gas-phase reaction Ru(EtCp)(dmpd) + H2 → Ru(EtCp)H + Hdmpd, dmpd: 2,4-dimethylpentadienyl by transition-state theory on CCSD(T)//PBE0-D3(BJ) (remark: not checked against measurements; the saddle lies below the separated products; oxidative addition wasn't searched) → log10 k_eff (s⁻¹) per molecule at 100 Pa co-reactant pressure and 200 °C -19.7, log10 k_eff (s⁻¹) per molecule at 100 Pa co-reactant pressure and 300 °C -14.3, log10 k_eff (s⁻¹) per molecule at 100 Pa co-reactant pressure and 400 °C -11.6
aqueous cleavage of the Si-H bond of Si(NH2)3-H (a cluster model of hydrogen-rich nitride or polysilazane) by OH⁻, associative attack at 1 molar etchant, with 3 more water molecules included explicitly by ωB97M-V/SMD//B3LYP-D4 (remark: this method missed its lab check) → gas-phase electronic energy term in the Gibbs free energy barrier ΔG‡ at 25 °C -20.9 kJ mol⁻¹, solvation part of ΔG_act (continuum model, T = 25 °C) 15.7 kJ mol⁻¹, ZPE contribution to ΔG‡ at 25 °C 11.4 kJ mol⁻¹, thermal correction to ΔH‡ at 25 °C (ZPE not included) -6.1 kJ mol⁻¹, entropy term (-TΔS) of the free energy barrier at 25 °C 63.7 kJ mol⁻¹
Si3N4(0001) (β phase) covered by NH2 at 6.0 per nm² and NH at 6.0 per nm², etch step (*N)2Si(OH)2 + HCOOH(g) → (*N)Si(OCHO)(OH)2 + *NH (HCOOH breaking the Si-N back bond; once the site has reacted with 1 H2O; the site also has a dative bond to *NH2), A = 1.50 nm² per surface cell by ωB97M-V//r2SCAN+rVV10 (remark: not checked against measurements) → adsorption energy before reaction (negative if bound) -0.68 eV, reaction energy from the separated reactants to the product -0.96 eV
wurtzite ZnO, beryllium substituting for zinc (Be_Zn), neutral charge state, defect density 1×10²⁰ cm⁻³ by PBEsol (partly with r2SCAN force constants) + T-matrix and Boltzmann transport (remark: the same calculation in r2SCAN missed its lab check) → lattice thermal conductivity perpendicular to the c axis at room temperature 36.5 W/m·K, phonon thermal conductivity parallel to the c-axis at room temperature 39.9 W/m·K
uncovered TiN(100) compared with amorphous SiO2 having an OH density of 4.1 nm⁻², initial uptake of (2,4-dimethylpentadienyl)(ethylcyclopentadienyl)ruthenium after the inhibitor bis(dimethylamino)dimethylsilane (100 Pa; a layer with a one-molecule gap in each cell wherever it stays), under 10 Pa of precursor by transition-state theory on r2SCAN+rVV10 (no better than guessing on published processes) (remark: this method missed its lab check on sticking probabilities; first steps on ideal surfaces, not a film's selectivity; one patch of a glass that a learned potential made; the limits are for a further step that takes 1 s or no time; the slab has a lower form; this approach missed its lab check on selectivity; uptake on SiO2 is rough; uptake on TiN(100) is rough) → lower-bound log₁₀ uptake-rate ratio, TiN(100)/SiO2, at 350 °C 0.2, upper bound on log10(r_TiN(100)/r_SiO2) at 350 °C 4.0
amorphous-phase HfSiO4, one H2O molecule, TS at one cell's bottleneck, 2 Hf/5 Si/7 O ring, center 1.46 Å from nearest undisplaced glass atom, min. contact H–O 1.60 Å by r2SCAN+rVV10 (remark: a learned potential made the glass; for the intact gas, which may also react with the glass; a lower path may be missing) → molecular Bader charge -0.02 e, length of the molecule's longest bond 0.989 Å, greatest distance moved by any atom of the glass 1.01 Å, glass strain energy 1.51 eV
bare Mo(110) surface, reaction Mo(NMe2)4 → C8H23MoN4* + H* (by C-H scission; Mo(NMe2)4 = tetrakis(dimethylamido)molybdenum) at a full inhibitor layer of bis(dimethylamino)dimethylsilane (bound by SiMe2(NMe2)2 → SiC6H17N2* + ½ H2; 2.0 per nm²), 1.54 nm² supercell, gas pressure 10 Pa by transition-state theory on rev-vdW-DF2//r2SCAN+rVV10 (remark: not checked against measurements; a product has no bond to the surface, and might desorb; assumes that the H is carried off; its electronic state is in doubt; the inhibitors move aside, over an unknown barrier; with estimated vibrations) → lg(r_net / s⁻¹) per site, competing pathways excluded, T = 150 °C -19.2, lg(r_net / s⁻¹) per site, competing pathways excluded, T = 250 °C -16.6, lg(r_net / s⁻¹) per site, competing pathways excluded, T = 350 °C -14.8
amorphous SiO2 film surface with an areal OH density of 4.1/nm², reaction [C7H18NO2Si]* + Ru(tmm)(CO)3 → [C7H18NO2Si]Ru(tmm)(CO)2* + CO (Ru(tmm)(CO)3 = tricarbonyl(trimethylenemethane)ruthenium) at a full inhibitor layer of (3-aminopropyl)triethoxysilane (bound by APTES + H* → SiC7H18NO2* + C2H6O; 1.4 per nm²), 1.45 nm² supercell, gas pressure 10 Pa by transition-state theory on ωB97M-V//r2SCAN+rVV10 (remark: not checked against measurements; an unconfirmed saddle; one patch of a glass that a learned potential made; other bonds change too; the slab has a lower form; with estimated vibrations) → lg(r_net / s⁻¹) per site, competing pathways excluded, T = 150 °C -14.5, lg(r_net / s⁻¹) per site, competing pathways excluded, T = 250 °C -12.1, lg(r_net / s⁻¹) per site, competing pathways excluded, T = 350 °C -10.4
InGaZnO4 [P2/m], complex of lithium substituting for zinc and silicon substituting for gallium (Li_Zn–Si_Ga), ordered-cation model, ground-state structure for each q by DD-r2SCAN (remark: the supercell may bias an open shell's anisotropy; not checked against measurements) → lowest eigenvalue of the elastic dipole tensor in charge state +1, with the Fermi level at the VBM (positive for lattice expansion) -10.6 eV, median eigenvalue of Pij for q = +1 and EF = Ev (positive = lattice expansion) -4.0 eV, largest principal value of the elastic dipole tensor in charge state +1 with the Fermi level at the VBM (positive for lattice expansion) 5.0 eV
gaseous PdOF, name: fluorooxopalladium by B2GP-PLYP-D3(BJ)//ωB97X-D3(BJ) (remark: not checked against measurements) → first vertical ionization energy 11.51 eV, adiabatic ionization energy (AIE) 11.40 eV, vertical first electron affinity 3.26 eV, adiabatic electron affinity 3.33 eV, E(neutral) − E(anion) at the anion's equilibrium geometry 3.48 eV
interstitial H in a stack of amorphous ZrO2 between TiN(001) electrodes, 1.8 Å from the electrode's outer plane at interface 1, 8.6×10¹³ per cm² by LAK (remark: one site in one model) → Bader charge transfer from defect to electrode, in electrons gained by the electrode 0.31, qB(H), the net Bader charge -0.64 e
layered hexagonal (held flat) GaN with Sc on 25% of the cation sites, with the dopants filling whole columns along c, stress-free, Ga36Sc12N48 cell by r2SCAN+rVV10 → ECN of Ga 4.0, average bond length lav of Ga 1.990 Å, ECN of Sc 4.6, average bond length lav of Sc 2.117 Å, ECN of N 4.1, average bond length lav of N 2.018 Å